Calculated properties

PBE+D3(BJ) gives trigonal SnZrHfS6 in P3m1 a hole effective mass m_h* harmonically averaged over directions of 0.697 m₀. SCAN predicts that rhombohedral ordered Sc0.6Al0.4N in R-3m has a hole effective mass m_h* harmonically averaged over directions of 0.456 m₀. DFT (PBE) predicts that hexagonal AlLiPF in P63mc has a hole effective mass m_h* harmonically averaged over directions of 0.287 m₀. rev-vdW-DF2 predicts that tetragonal CdGeO2 in P4mm has a hole effective mass m_h* harmonically averaged over directions of 1.134 m₀. DFT-LDA predicts that monoclinic Zn5HgSe6 in Pm (ε_biax = +1% in the (001) plane) has a hole effective mass m_h* harmonically averaged over directions of 0.157 m₀, an elastic strain energy of 1.801 meV atom⁻¹ and an average in-plane stress (tensile positive) of 1.246 GPa. r2SCAN meta-GGA predicts that trigonal ordered CdSe0.25Te0.75 in P3m1 (ε_biax = -2% in the (0001) plane) has a hole effective mass m_h* harmonically averaged over directions of 0.240 m₀, an elastic strain energy of 7.040 meV atom⁻¹ and an average in-plane stress (tensile positive) of -1.557 GPa. PBE+D3(BJ) predicts that trigonal ordered In0.25Ga0.75S in P3m1 (in the InGa3Se4 lattice) has a hole effective mass m_h* harmonically averaged over directions of 0.572 m₀. PW91 predicts that Hg2ZnTe3 in C2 (remark: doubtful: the gap is so narrow that the bands may be inverted) has a hole effective mass m_h* harmonically averaged over directions of 0.431 m₀. DFT (PBE) predicts that Na2GeO2 in C2/c has a hole effective mass m_h* harmonically averaged over directions of 4.991 m₀. GFN1-xTB (tight binding) predicts that hexagonal carborundum (SiC) in P63/mmc has a hole effective mass m_h* harmonically averaged over directions of 1.712 m₀. In experiments on SiC (α, P63mc), the hole mass is 1 m_e (weighted average). DFT (PBEsol) gives trigonal ordered Ga0.5Al0.5P in P3m1 a hole effective mass m_h* harmonically averaged over directions of 0.322 m₀. DFT-LDA predicts that ScInAl2N4 in P3m1 has a hole effective mass m_h* harmonically averaged over directions of 0.731 m₀. DFT (PBEsol) predicts that an ultrathin sheet of ZrSSe (isotropic in-plane strain of +1%) has a hole effective mass m_h* harmonically averaged over directions of 0.197 m₀, an elastic strain energy of 1.989 meV atom⁻¹ and an average in-plane stress (tensile positive) of 0.841 N/m. DFT (PBEsol) predicts that orthorhombic Al2Ga4P5As in Pmm2 (uniaxially strained by -1.5% along [010], zero transverse strain) has a hole effective mass m_h* harmonically averaged over directions of 0.237 m₀, an elastic strain energy of 2.334 meV atom⁻¹ and a uniaxial normal stress (compression negative) of -2.447 GPa. DFT (PBEsol) predicts that rhombohedral scandium sesquioxide (Sc2O3) in R3m (+1.2% strain applied along the [11-20] axis) has a hole effective mass m_h* harmonically averaged over directions of 0.962 m₀, an elastic strain energy of 0.687 meV atom⁻¹ and a uniaxial normal stress (compression negative) of 1.588 GPa. r2SCAN meta-GGA predicts that monoclinic NbTaYLaO8 in P2 has a hole effective mass m_h* harmonically averaged over directions of 1.889 m₀. DFT (PBEsol) gives monoclinic PbTe2O5 in P21/c (remark: doubtful) a hole effective mass m_h* harmonically averaged over directions of 2.408 m₀. DFT (PBEsol) gives monoclinic TaNS in C2/m a hole effective mass m_h* harmonically averaged over directions of 1.087 m₀. PBE+D3(BJ) predicts that Cd2I3Cl in R-3m (+1.6% biaxial strain in the (0001) plane, other dimensions held) (remark: doubtful) has a hole effective mass m_h* harmonically averaged over directions of 0.713 m₀. DFT (PBEsol) predicts that BaSnHf2O6 in Pmm2 (+1.6% biaxial strain in the (001) plane, other dimensions held) (remark: doubtful) has a hole effective mass m_h* harmonically averaged over directions of 2.458 m₀. LAK predicts that hexagonal ZrSiC2 in P63mc (ε_biax = -3% in the (10-10) plane) (remark: doubtful: the k-points may have missed a band edge, or a crossing of bands) has a hole effective mass m_h* harmonically averaged over directions of 0.434 m₀. DFT (PBE) predicts that orthorhombic LiC in Immm has a hole effective mass m_h* harmonically averaged over directions of 1.855 m₀. DFT (PBEsol) gives rhombohedral CsGeBr3 in R3m a hole effective mass m_h* harmonically averaged over directions of 0.051 m₀. DFT (PBE) predicts that rhombohedral ordered Ga0.6Al0.4Sb in R3m (at p = 1.5 GPa) (remark: doubtful: the gap is so narrow that the bands may be inverted) has a hole effective mass m_h* harmonically averaged over directions of 0.061 m₀. RPBE gives a sheet of SnPtS2Se2 a hole effective mass m_h* harmonically averaged over directions of 0.442 m₀. r2SCAN meta-GGA gives cubic Sc2MgN2F2 in F-43m (remark: doubtful) a hole effective mass m_h* harmonically averaged over directions of 2.279 m₀. LAK gives monoclinic zinc tin trioxide (ZnSnO3) in C2/m (+2% strain applied along the [010] axis) (remark: doubtful) a hole effective mass m_h* harmonically averaged over directions of 2.857 m₀. DFT (PBE) gives MgGeO3 in R-3 (on the lattice of MgTiO3) (remark: doubtful) a hole effective mass m_h* harmonically averaged over directions of 2.296 m₀. PBEsol+U gives cubic titanium orthosilicate (TiSiO4) in F-43m (remark: doubtful) a hole effective mass m_h* harmonically averaged over directions of 1.654 m₀. PBEsol+D3 predicts that orthorhombic GaIn2P3 in Imm2 (uniaxially strained by +1.6% along [010], zero transverse strain) has a hole effective mass m_h* harmonically averaged over directions of 0.146 m₀, an elastic strain energy of 2.347 meV atom⁻¹ and a uniaxial normal stress (compression negative) of 2.070 GPa. PBE+D3 predicts that monoclinic ordered Mg0.25Zn0.75O in Cm has a hole effective mass m_h* harmonically averaged over directions of 0.642 m₀. rev-vdW-DF2 gives monoclinic ordered MoSe1.25Te0.75 in Pm a hole effective mass m_h* harmonically averaged over directions of 1.403 m₀.